Computed values

Al3NiPd2Zr3 [#189]
functional: DFT-LDA
DOS within ~0.4 eV of E_F: 0.558 states/eV per atom

PtSr2NSb [#123]
functional: DFT-LDA
DOS within ~0.4 eV of E_F: 0.316 states/eV per atom